am-HfO2 with a surface OH concentration of 6.7 per nm², surface Hf atom (bonded to 6 O, and to Cl of the adsorbate; 3.1 Å below the adsorbate-free surface's top heavy atom) beside the adsorbed product of the step O-H* + O-HfCl3* → (O)2HfCl2* + HCl (earlier: HfCl4 binds at O-H and loses Cl as HCl), adsorbate coverage of 0.84 per nm² | r²SCAN ΔSCF on r²SCAN+rVV10 geometries (remark: its lab check passed, but had no case like this; one small patch, and a learned potential made the glass; its calibration, in a metal, may not carry over; the product may have lower forms; less sure for a transition metal in a compound) | Hf 4f7/2 binding energy (referenced to the vacuum level of the adsorbate-free surface, calibrated to one measured line): 20.95 eV